InGaZnO4 (amorphous, low density, 5.24 g/cm³), O atom (bonded to 1 In, 1 Ga and 1 Zn; to 1 In and 2 Ga without the defect; 2.10 Å from the defect) at an O vacancy holding one H (charge +1; as H on metal; the missing O was bonded to 1 Ga and 2 Zn; nearest metals Ga at 1.6 Å, Zn at 2.0 Å, Zn at 2.1 Å, Zn at 3.4 Å and Ga at 3.6 Å) by r2SCAN meta-GGA (remark: such values missed their lab check; a learned potential made the glass) → quadrupole coupling C_Q of ¹⁷O 4.36 MHz, field-gradient asymmetry η 0.75